DFT results

Cu2TiSe3 (Pmmn), temperature: 300
functional: r²SCAN+rVV10
κL,c(300 K) from DFT (r2SCAN) + phonon BTE: 1.00 W/(m·K)

(0001) HgTaSe2 surface (P-6m2)
functional: r²SCAN+rVV10
WF: 5.4 eV

Rh2Te (Fm-3m)
functional: r²SCAN
mass per unit volume: 10.21 g cm⁻³
formation energy with respect to competing phases: 46 meV per atom
cohesive energy Ec: 4.60 eV/atom
total DOS at the Fermi energy: 0.81 per eV per atom

CoO2 (Pnma), (210) surface
functional: r²SCAN
surface energy σ: 0.9 J/m^2